First-principles data

C54 TiSi2 [Fddd], (010) surface plane, 4.1 Å thick layer / revPBE (remark: doubtful: it includes the strain energy of another functional's geometry) / E_surf 1.77 J m⁻²
vacancy-ordered double perovskite Cs2TeCl6 [Fm-3m], (111) surface plane, 18.1 Å thick layer / SevenNet-l3i5 (machine-learned potential) / E_surf 0.03 J m⁻²
Sb2Ge3O9 [P63/m], nanosheet, 1-layer-thick film / PBEsol+D3(BJ) / conduction band minimum below the vacuum level 2.22 eV
SnMoO5 [P21/m], nanosheet, 2-layer-thick film / HSE06@PBE / E_vac − E_VBM 9.51 eV